Calculated properties

hexagonal close-packed ruthenium (10-11) with a thin melt-quenched Al$_2$O$_3$ cap layer (52 at./nm² overlayer, 2-sample average, termination with as-cut d$_{12}$ = 0.34 Å, surface cell A = 105 Å²) was studied in r²SCAN (remark: not checked against measurements; a learned potential made the layer), where its k∥-conserving fraction of electron reflection equals 0.49 and its interband share of electron reflection equals 0.63.
Within r²SCAN, Si-terminated fluorite CoSi2(111) with 4.1 Cl atoms per nm², deposited at random and annealed (mean of 2 samples, cut with its top layer 0.77 Å above the next (Co) layer, 147 Å² surface cell) (remark: not checked against measurements) is found to have a k∥-conserving fraction of electron reflection of 0.30 and an interband share of electron reflection of 0.52.
Within r²SCAN, C1-structure NiSi$_2$(111) with Si termination and one Ti adatom per simulation cell (surface termination: first layer 0.78 Å above second layer ((Ni)), surface unit cell area 151 Å²) (remark: not checked against measurements) is found to have a k∥-conserving fraction of electron reflection of 0.76 and an interband share of electron reflection of 0.31.
bcc Mo(211) with 8.2 N atoms per nm², deposited at random and annealed (mean of 2 samples, 146 Å² surface cell) was studied in r²SCAN (remark: not checked against measurements), where its k∥-conserving fraction of electron reflection equals 0.30 and its interband share of electron reflection equals 0.45.